{"compound": "splitting of chemisorbed Ru(PF2) into a ruthenium adatom and adsorbed PF2 on Ru(0001)", "method": "rev-vdW-DF2", "remark": "the saddle has no imaginary mode on a rigid slab", "TS Ru···P distance (bond cleavage) [angstrom]": 3.99, "net Bader charge of the adsorbate at the transition state [e]": -0.19, "ΔZPE‡ (forward) [eV]": 0.00}